At the PBEsol on HSE06 geometries level, Ti on Hf's site next to Y on Hf's site in HfZrO4 in Pc (polar orthorhombic phase, Hf and Zr in alternate (001) planes, charge 0, spin 1/2, about C1 symmetry, nucleus: Zr with 7 O at 2.03 to 2.25 Å, 3.18 Å from the atom with the most spin) (remark: a lower, rearranged state exists) shows a Voronoi spin population of the atom of -0.004 electrons. According to r²SCAN on r²SCAN+rVV10 geometries, a C atom (bonded to N and 3 C) of intact adsorbed tBuNH2 on hydroxylated monoclinic HfO2(-111) surface (2.3 terminal OH/nm², 2.3 bridging OH/nm²) (coverage = 0.76/nm2) has a ground-state QTAIM charge of C of 0.38 e, a Bader charge of C with the core hole (hole charge included) of -0.72 e and a number of electrons gained by the adsorbate on core-hole formation from Bader analysis, which overestimates the charge transfer of 0.12. According to transition-state theory on r²SCAN+rVV10, a lone Ir adatom on biaxially stretched graphene (1.5% tensile strain) (remark: this method missed its lab check on barriers; only a scale, as the barrier is under 3 kT) has a k_hop per path along the easiest direction (T = 25 °C) of 7.2e+10 s⁻¹, a k_hop per path along the easiest direction (T = 100 °C) of 1.3e+11 s⁻¹, a k_hop per path along the easiest direction (T = 250 °C) of 2.4e+11 s⁻¹ and a k_hop per path along the easiest direction (T = 400 °C) of 3.4e+11 s⁻¹. According to harmonic transition-state theory on r²SCAN+rVV10//rev-vdW-DF2, the elementary step CH3CH2OH* ⟶ CH3CH2O* + H* on a Ru(0001) surface precovered with 4-isopropyltoluene at 0.6 nm⁻² (1.59 nm² cell, cymene: p-cymene) (remark: the same calculation in rev-vdW-DF2 missed its lab check on clean surfaces' barriers) has a log10 of the forward rate constant in s⁻¹ at 200 °C of 9.3, a log10 of the forward rate constant in s⁻¹ at 300 °C of 10.0, a log10 of the forward rate constant in s⁻¹ at 400 °C of 10.4 and a log10 kb (s⁻¹ per site, unit coverages) at 300 °C of 2.5. At the HSE06 on r²SCAN+rVV10 geometries level, polar Pca2₁ ZrO2 containing Ga on 6.25% of cation sites together with compensating O-site vacancies on 1.56% of O sites ((001)-oriented film at +1% epitaxial strain, biaxial, one Zr30Ga2O63 special quasirandom structure, uniform switching through the t-phase) (remark: not checked against measurements; the reversed state isn't stable) shows a barrier toward the tetragonal phase of 10.8 meV per formula unit. According to HSE06 ΔSCF on r²SCAN geometries, an Y–vacancy defect pair (Y_Al–v_O) in alpha-Al2O3 in R-3c, No. 167 (charge 0, atom: O with 3 Al at 1.83 to 1.93 Å and 1 Y at 2.44 Å, 2.4 Å from the defect) (remark: such values missed their lab check) has an O 1s core-level shift relative to the perfect crystal of -0.54 eV. According to dielectric-dependent r²SCAN hybrid on r²SCAN geometries, W interstitial at the perfect screw dislocation in Si in Fd-3m, No. 227 (Burgers vector 1/2⟨110⟩, line along ⟨110⟩, core structure: glide set, reconstructed with a double period, one defect per 15.4 Å of line) (remark: the same calculation in r2SCAN missed its lab check) has a segregation energy to the dislocation for charge state 0, sign chosen so that positive means attraction of 0.95 eV. According to ωB97M-V/C-PCM//B3LYP-D4, Mo-O bond breaking by HF2⁻(aq) in MoO3 modeled as a MoO2(OH)-OMoO2OH cluster (no added explicit water, 1 mol L⁻¹ etchant, pathway initiated by coordination of the incoming group at the metal) (remark: this method missed its lab check; includes the metal's uptake of water; the metal may hold too few waters; with so few waters the separated reactants lie too high, so the etchant seems too reactive; forms with a further bridge, which can be much lower, were left out) has a free energy of the pre-reaction complex with respect to the isolated reactants at 25 °C of -27.7 kJ mol⁻¹, a Gibbs energy of activation Δ‡G for TS1 measured from the isolated reactants (formation of the Mo-F bond, 25 °C) of -24.9 kJ mol⁻¹, a Gibbs free energy of the intermediate (bond intact, new non-water ligand on the metal) relative to the separated reactants at 25 °C of -39.7 kJ mol⁻¹, a Gibbs energy of the second transition state relative to the separated reactants (Mo-F forms, Mo-O breaks and H transfer, 25 °C) of -44.8 kJ/mol and a relative free energy of the product complex (PC) at 25 °C, with the sum of the isolated reactants set to zero of -55.6 kJ mol⁻¹.